Simulation summary

Calculations on VO₂(C₂H₄O₂)₂(H₂O)₂⁺ (aq) (distorted octahedral, singlet, ligand bound by 2 carboxyl O, protonated at carboxyl O ×2; ligand, in any protonation state: acetate) with ωB97M-V/SMD//B3LYP-D4 with no outer waters yield a V partial atomic charge (IAO) of 1.41 e, a mean intrinsic atomic orbital charge per acetate ligand of 0.09 e, a mean IAO fragment charge per aquo ligand of 0.23 e, a mean q_IAO per oxo ligand of -0.53 e and a most positive H atomic charge (IAO) of 0.456 e.